Simulation summary

At the r2SCAN level, ordered Cd₀.₇₅Zn₀.₂₅Te(010) (space group Cm) (11.3 Å slab) shows an electron affinity of 3.45 eV.
According to RPBE+D3, InGaNSb(112̄0) (space group P3m1) (7.7 Å slab) has an electron affinity of 4.07 eV.
According to PBE, the (001) face of wulfenite (lead molybdate) (space group I4₁/a) (9.0 Å slab) has an electron affinity of 4.17 eV.
At the PBEsol level, LiAgCl₂(110) (space group P4/mmm) (10.7 Å slab) shows an electron affinity of 3.75 eV.